First-principles data

1. orthorhombic PtGe$_{2}$ (platinum digermanide) (space group Pnnm), (0 1 0) facet, 6.2 Å film: r2SCAN meta-GGA work function φ 4.75 eV
2. δ-molybdenum mononitride (space group P6$_{3}$mc): DFT-LDA density of electronic states g(E) within roughly 0.4 eV on either side of the Fermi level 0.404 states/eV per atom